{"compound": "SnCa6SiO2", "space_group": "P4/mmm", "system": "(110) in-plane biaxial strain of +2.4%, no out-of-plane cell relaxation", "method": "DFT-HSE06", "theoretical minimum direct band gap [eV]": 0.361}
{"compound": "C12H10Cl2HgN2O4", "space_group": "P-1", "system": "under an applied pressure of 2 GPa", "method": "r²SCAN+D3(BJ)", "remark": "doubtful", "hole effective mass (harmonic mean over directions) [m_e]": 1.825}
{"compound": "PdPt3Fe4", "space_group": "C2/m", "method": "PBEsol+DMFT", "largest lasting magnetic moment of any d shell in the paramagnetic regime [μ_B]": 2.626, "largest instantaneous d-electron local moment [μ_B]": 2.839}
{"compound": "SnTiHfS6", "space_group": "R-3", "method": "HSE06+D3", "theoretical electronic band gap [eV]": 1.1}
{"compound": "Ni14PtFe", "space_group": "Amm2", "method": "DFT-HSE06", "remark": "doubtful: it includes the strain energy of another functional's geometry", "heat of formation [eV per atom]": -0.2}
{"compound": "MgCd7SeTe7", "space_group": "R3m", "method": "DFT-HSE06", "remark": "doubtful: it includes the strain energy of another functional's geometry", "heat of formation [eV per atom]": -0.7}
{"compound": "Ir2CoRuSi2", "space_group": "P3m1", "method": "DFT-PBEsol", "V/N [Å^3/atom]": 13}
{"compound": "silver aluminum ditelluride", "space_group": "Pna2_1", "method": "MACE-MPA-0 (machine-learned potential)", "bulk elastic modulus [GPa]": 40}
{"compound": "CdSiP2", "space_group": "I-42d", "method": "WC", "hole effective mass (harmonic mean over directions) [m_e]": 0.272, "experiment": "hole mass = 0.7 m_e (chalcopyrite)"}
{"compound": "Li2SiSe2S", "space_group": "Cmc2_1", "method": "vdW-DF2", "hole effective mass (harmonic mean over directions) [m_e]": 1.042}
{"compound": "MnFe2Al3", "space_group": "P4/mmm", "method": "SevenNet-l3i5 (machine-learned potential)", "single-crystal elastic constant C44 [GPa]": 121.4, "ν (Hill average)": 0.229, "polycrystalline longitudinal sound velocity [km/s]": 6.792, "aggregate shear-wave velocity V_S [km/s]": 4.029, "Debye temperature from elastic constants [K]": 580.3}
{"compound": "IFCl2", "space_group": "P-1", "method": "r²SCAN+D3(BJ)", "G_VRH [GPa]": 5.69, "VRH-averaged elastic modulus E [GPa]": 14.40, "ν (Hill average)": 0.266}
{"compound": "Ag2KPCl6", "space_group": "R3", "system": "+3% isotropic strain within the (0001) plane", "method": "DFT-PBEsol", "V/N [Å^3/atom]": 27}
{"compound": "Cu4U2Sb5", "space_group": "I4/mmm", "method": "PET-OMat-S (machine-learned potential)", "heat of formation [eV per atom]": -0.1}
{"compound": "CaO6Br2", "space_group": "C2/c", "method": "SevenNet-0 (machine-learned potential)", "V/N [Å^3/atom]": 16}
{"compound": "Ga7InTe3Se5", "space_group": "P3m1", "system": "+1.5% isotropic strain within the (0001) plane", "method": "rev-vdW-DF2", "energy difference ΔE with respect to the unstrained lattice [meV per atom]": 2.888, "mean in-plane normal stress in the tension-positive convention [GPa]": 1.149}
{"compound": "ZnMgCaSi2", "space_group": "I-4m2", "method": "DFT-PBEsol", "DOS within ~0.2 eV of E_F [states/eV per atom]": 0.355, "G_VRH [GPa]": 29.66, "VRH-averaged elastic modulus E [GPa]": 77.15, "single-crystal elastic constant C11 [GPa]": 103.6, "single-crystal elastic constant C12 [GPa]": 37.05, "single-crystal elastic constant C13 [GPa]": 45.33}
{"compound": "RuMn4Nb5", "space_group": "P4/mmm", "system": "+2% isotropic strain within the (001) plane", "method": "DFT-r2SCAN", "a-axis lattice constant [Å]": 3.132, "c-axis length [Å]": 15.22, "density [g/cm^3]": 8.738, "mean nearest-neighbour (NN) spacing [Å]": 2.668, "shortest bond length from Mn to its first coordination sphere [Å]": 2.647, "largest Mn–ligand distance in the first coordination shell [Å]": 2.698}
{"compound": "C2N2S3", "space_group": "Pnma", "system": "on the lattice of C2N2Se3", "method": "DD-RSH-CAM", "theoretical electronic band gap [eV]": 5.5}
{"compound": "epsilon-bismuth sesquioxide", "space_group": "Pccn", "system": "-1% uniaxial strain parallel to [100]", "method": "GW (G0W0 from r²SCAN)", "theoretical minimum direct band gap [eV]": 3.243, "median energy of optical transitions [eV]": 6.987, "experiment": "unstrained Bi2O3 (β, tetragonal, P-421c): band gap = 2.58 eV"}
{"compound": "CdBa2Se2F2", "space_group": "P-4m2", "system": "under +1.2% shear between [100] and [001]", "method": "Hartree-Fock", "theoretical minimum direct band gap [eV]": 9.265}
{"compound": "CoPt2Fe", "space_group": "Pmmm", "method": "DFT-PBEsol", "remark": "without LO-TO splitting", "highest Γ-point phonon frequency [cm^-1]": 238}
{"compound": "C4H15B11Br6Ge", "space_group": "P-1", "method": "HSE06+D3", "theoretical electronic band gap [eV]": 5.0}
{"compound": "ε-trinickel nitride", "system": "-1% uniaxial strain parallel to [11-20]", "method": "DFT-r2SCAN", "DOS within ~0.2 eV of E_F [states/eV per atom]": 0.567, "energy difference ΔE with respect to the unstrained lattice [meV per atom]": 0.618, "uniaxial tensile stress (negative in compression) [GPa]": -1.965}